{"formula": "Cu₂NiCo", "sg": "R3̄m", "xc": "GGA-PBEsol", "elastic constant C12 [GPa]": 148.7, "elastic constant C13 [GPa]": 111.7, "elastic constant C33 [GPa]": 351.6, "elastic constant C44 [GPa]": 68.39, "largest spin moment on one atom [μB]": 1.595, "Poisson's ratio (Hill average)": 0.316}
{"formula": "ordered Ba₀.₅Sr₀.₅(001) surface", "sg": "Fd3̄m", "case": "9.6 Å thin film", "xc": "r²SCAN", "work function [eV]": 2.40}
{"formula": "MoMgF₆", "sg": "C2/m", "case": "nanosheet, 1 ML", "xc": "vdW-DF-C09", "net moment [μB per atom]": 0.25}
{"formula": "Sr2TiPd3As4", "sg": "P-4m2", "case": "neutral Sr-on-Ti antisite, 40-atom cell", "xc": "r²SCAN", "mean outward shift of the defect site's first shell of neighbours [Å]": 0.292, "largest shift of a host atom [Å]": 0.295}
{"formula": "BiSn₂Ag(010) surface", "sg": "P2₁/m", "case": "13.0 Å thin film", "xc": "GGA-PBEsol", "mean distance to the nearest neighbour [Å]": 2.902, "distance between the film's outermost nuclei [Å]": 11.43, "shortest distance between two atoms [Å]": 2.795}
{"formula": "ordered Cd₀.₄Hg₀.₄Zn₀.₂S(100) surface", "sg": "I4̄m2", "case": "4.0 Å thin film", "xc": "HSE", "calculated band gap [eV]": 2.60}
{"formula": "AgPdZrMg(110) surface", "sg": "F4̄3m", "case": "4.6 Å thin film", "xc": "GGA-PBEsol", "surface energy [J/m²]": 1.38}
{"formula": "scheelite LuNbO4", "sg": "I41/a", "xc": "GGA-PBEsol", "remark": "doubtful: the cell is unstable against strain in DFT", "elastic constant C11 [GPa]": 281.9, "elastic constant C12 [GPa]": 130.9, "elastic constant C13 [GPa]": 73.05, "elastic constant C33 [GPa]": 229.6, "elastic constant C44 [GPa]": 32.98}
{"formula": "SrAuBi2", "case": "(100) film, about 7 Å thick (on the ordered crystal's own axes), with Eu for the outermost Sr", "xc": "r²SCAN", "spin polarisation near the Fermi level [%]": 9.41, "largest spin moment on one atom [μB]": 6.517}
{"formula": "ZnNi₂RhSc₄", "sg": "R3̄m", "case": "Ru substituting for Rh, site fraction 1/4", "xc": "r²SCAN+rVV10", "substitution energy [eV]": 0.69}
{"formula": "MnYSi", "sg": "Pnma", "case": "neutral Mn self-interstitial, 24-atom supercell, referenced to the pure elements", "xc": "r²SCAN", "defect formation energy [eV]": 2.68}
{"formula": "Ti₂Sr₃O₆(101) surface", "sg": "I4/mmm", "case": "3.8 Å thin film", "xc": "GGA-PBEsol", "calculated band gap [eV]": 0.00}
{"formula": "wolframite-type WMgO₄", "case": "Zr substituting for W, site fraction 1/4", "xc": "optB86b-vdW", "net spin moment of the cell [μB]": 2, "largest spin moment on one atom [μB]": 0.504}
{"formula": "LiMn3S4F2", "sg": "P-3m1", "case": "Ge substituting for Mn (next to 3 F and 3 S), 1 in 9", "xc": "r²SCAN+rVV10", "lattice constant a [Å]": 3.413, "lattice constant c [Å]": 15.96, "mean distance from the doped site to its 6 nearest neighbours [Å]": 2.550, "change in volume per atom [%]": 1.855}
{"formula": "BiPd₄La₂Sb₃", "sg": "P4̄m2", "xc": "GGA-PBEsol", "density of states within about 0.4 eV of the Fermi level [states/eV per atom]": 0.424}
{"formula": "ordered InSe₀.₇₅S₀.₂₅", "case": "As substituting for Se (site 3 of 3) in a sheet, site fraction 1/12", "xc": "r²SCAN", "net spin moment of the cell [μB]": 1, "largest spin moment on one atom [μB]": 0.338}
{"formula": "Ni3AuZn2", "sg": "P4/mmm", "xc": "PET-OMat-S (machine-learned potential)", "bulk modulus [GPa]": 153}
{"formula": "PdPtFe₂Si₂", "sg": "P4mm", "xc": "WC", "density of states within about 0.4 eV of the Fermi level [states/eV per atom]": 0.674, "spin polarisation near the Fermi level [%]": -65.91, "largest spin moment on one atom [μB]": 1.836}
{"formula": "Sr5Ag2Zn", "sg": "Fmmm", "xc": "TM", "density of states within about 0.4 eV of the Fermi level [states/eV per atom]": 0.820}
{"formula": "ScBaAs(101) surface", "sg": "P4/nmm", "case": "15.9 Å thin film", "xc": "r²SCAN", "mean distance to the nearest neighbour [Å]": 2.941, "distance between the film's outermost nuclei [Å]": 14.81, "shortest distance between two atoms [Å]": 2.650}
{"formula": "MgSrH₄(010) surface", "sg": "Cmc2₁", "case": "6.6 Å thin film", "xc": "HSE", "calculated smallest direct gap [eV]": 4.437}
{"formula": "Rh₃W", "sg": "C2/m", "case": "neutral interstitial N, 32-atom supercell", "xc": "HSE", "density of states within about 0.4 eV of the Fermi level [states/eV per atom]": 0.540}
{"formula": "AlMo₆Ti₂", "sg": "C2/m", "xc": "r²SCAN", "shortest distance between two atoms [Å]": 2.567}
{"formula": "Sn₃Zr₂S₇Se₃", "sg": "Cm", "case": "nanosheet, 2-layer stack", "xc": "rVV10", "ionization potential [eV]": 6.32}